## CdSnAsP [I212121]
r²SCAN with spin-orbit coupling results
r2SCAN overall share of valence-band-edge spins along a single axis: 88 %
CB-edge spin splitting Δ_c from r2SCAN: 0.000 meV
linear spin-splitting coefficient at the conduction band minimum (r2SCAN): 0.05 eV Å
Rashba contribution to the spin texture at the conduction band edge (r2SCAN): 0.00 %
ΔE_valley (VBM, r2SCAN): 0.000 meV

## chalcopyrite copper aluminum diselenide [I-42d]
r²SCAN with spin-orbit coupling results
r2SCAN overall share of valence-band-edge spins along a single axis: 50 %
CB-edge spin splitting Δ_c from r2SCAN: 0.000 meV
linear spin-splitting coefficient at the conduction band minimum (r2SCAN): 0.02 eV Å
Rashba contribution to the spin texture at the conduction band edge (r2SCAN): 0.00 %
ΔE_valley (VBM, r2SCAN): 0.000 meV